At the LDA against the same mixture level, Hf₃GeO₈ [Pca2₁] (compare: mixture) shows a formation energy with respect to competing phases (LDA) of 36 meV atom⁻¹. According to PBEsol+DMFT at 600 K with a fixed double counting, paramagnetic, CaFeSi [P4/nmm] (double counting: fixed, kelvin: 600) has a DMFT bandgap E_g in the PM phase of 0.0 eV, a mass enhancement m*/m from DFT+DMFT of 1.8, a DMFT-calculated electronic heat capacity coefficient per f.u. of 11.7 mJ/(mol K²), a largest long-time local moment (z component, paramagnetic DMFT) of 0.8 μ_B and a largest equal-time local moment along one axis in DMFT of 1.92 μ_B.